* bare monoclinic HfO2(-111), F atom (in F5W; bonded to W; 2.8 Å above the adsorbate-free surface's top heavy atom) of the adsorbed product of the step WF6 → WF5* + F*, coverage 0.76 per nm²: r²SCAN on r²SCAN+rVV10 geometries (remark: the product may have lower forms) Bader charge of F (ground state) -0.58 e, Bader charge of F (with the core hole, counting its charge) 0.06 e, adsorbate's gain of Bader electrons with the core hole (which overstates the charge transfer) 0.39